DFT (PBEsol) run on Si2CGe in C2/m finished: shortest interatomic distance = 1.520 Å
DFT (r2SCAN) run on CoIr3, (100)-cut slab, ca. 8 Å thick, outermost cobalt exchanged for nickel finished: theoretical electronic band gap = 0.00 eV
HSE12 run on HfGe2 in P3212 finished: electronic density of states near the Fermi level (within about 0.4 eV) = 0.273 states/eV per atom
r²SCAN+rVV10 run on LaYSbTe in R3m, neutral Te vacancy, 28-atom cell finished: electronic density of states near the Fermi level (within about 0.4 eV) = 0.452 states/eV per atom
hybrid DFT (HSE06) run on Al2W12MoNb in C2/m finished: average volume per atom = 15.7 A^3/atom
PET-OMat-S+D3(BJ) (machine-learned potential) run on CuV2F12 in P-1, sheet, 1 layer finished: cleavage energy Ecl = 0.21 J m-2
HSEsol run on HfTi3Cr3N7 in I4mm, O substituting for N (site 6 of 7), 7.14% O (remark: not the ground state) finished: net spin magnetisation per cell = 17.16 Bohr magnetons, max. atomic spin moment ms = 2.865 Bohr magnetons
hybrid DFT (HSE06) run on ZnCuAgGeTe4 in I-4, Ga_Zn center, 1-in-5 replacement finished: electronic density of states near the Fermi level (within about 0.4 eV) = 0.133 states/eV per atom